r2SCAN run on Sc6TeSe3 in P2_1/m, monoclinic finished: net spin moment with SOC = 0.85 μB per formula unit
r2SCAN run on Ga2Sc5Te in I4/mcm, tetragonal finished: net spin moment with SOC = 3.09 μB per formula unit
r2SCAN run on Ni9SnSi2 in P4/mmm finished: net spin moment with SOC = 0.56 μB per formula unit
r2SCAN run on TiZr2HfO in P4/mmm, tetragonal finished: net spin moment with SOC = 0.00 μB per formula unit
r2SCAN run on Pt2IrV3 in Imma, orthorhombic finished: net spin moment with SOC = 0.12 μB per formula unit
r2SCAN run on GaVIr2 in I4/mmm, tetragonal finished: net spin moment with SOC = 0.50 μB per formula unit
r2SCAN+rVV10 run on Ir2RhBa8 in C2/m, monoclinic finished: net spin moment with SOC = 0.69 μB per formula unit
r2SCAN run on PtZrSc2 in Cmcm, orthorhombic finished: net spin moment with SOC = 0.20 μB per formula unit
r2SCAN run on HfMg4Y5 in P4/mmm, tetragonal finished: net spin moment with SOC = 0.76 μB per formula unit
r2SCAN run on WTeS in F-43m, cubic finished: net spin moment with SOC = 0.00 μB per formula unit
r2SCAN+rVV10 run on IrY6Te5 in C2/m, monoclinic finished: net spin moment with SOC = 0.27 μB per formula unit
r2SCAN+rVV10 run on VSe4At in C2/c, monoclinic finished: net spin moment with SOC = 0.25 μB per formula unit
r2SCAN+U run on Ni2Fr3O4 in P2_1/m, monoclinic finished: net spin moment with SOC = 1.00 μB per formula unit
r2SCAN+U run on U2La3O10 in P1, triclinic finished: net spin moment with SOC = 0.92 μB per formula unit
r2SCAN+U run on Co4TeO8 in P-1 finished: net spin moment with SOC = 1.00 μB per formula unit
r2SCAN run on Ti5PtSb2 in I4/mcm finished: net spin moment with SOC = 1.79 μB per formula unit
r2SCAN run on Cu2Sb-type Mn2Sb finished: net spin moment with SOC = 0.88 μB per formula unit
r2SCAN run on Pt4Ni4V3 in Immm, orthorhombic finished: net spin moment with SOC = 1.36 μB per formula unit
r2SCAN run on PuCd3O6 in R-3, rhombohedral finished: net spin moment with SOC = 1.90 μB per formula unit
r2SCAN+rVV10 run on Ti2Te3 in P2_1/m, monoclinic finished: net spin moment with SOC = 2.00 μB per formula unit
r2SCAN+rVV10 run on PtBa2S3 in Immm, orthorhombic finished: net spin moment with SOC = 0.00 μB per formula unit
r2SCAN run on Mn8Ta3Sc in Cm, monoclinic finished: net spin moment with SOC = 5.38 μB per formula unit
r2SCAN run on Y4RhBi in P21/m finished: net spin moment with SOC = 0.33 μB per formula unit
r2SCAN run on Sn3Y5C in P6_3/mcm, hexagonal finished: net spin moment with SOC = 0.54 μB per formula unit
r2SCAN+rVV10 run on PbUS3 in Pnma finished: net spin moment with SOC = 1.89 μB per formula unit
r2SCAN run on Sn3AuTi12 in Pmmm, orthorhombic finished: net spin moment with SOC = 3.35 μB per formula unit
r2SCAN run on Al4IrRuNi2 in R-3m, rhombohedral finished: net spin moment with SOC = 0.33 μB per formula unit
r2SCAN run on MgNi7Sb2 in I4/mmm finished: net spin moment with SOC = 1.00 μB per formula unit
r2SCAN run on Sn4Ti5 in P6_3/mcm, hexagonal finished: net spin moment with SOC = 0.83 μB per formula unit
r2SCAN+U run on CaBiCr2O8 in F222 finished: net spin moment with SOC = 0.99 μB per formula unit
r2SCAN+rVV10 run on BiTiH in P4/nmm, tetragonal finished: net spin moment with SOC = 0.07 μB per formula unit
r2SCAN run on Sn3GaBa4 in Pmm2, orthorhombic finished: net spin moment with SOC = 0.45 μB per formula unit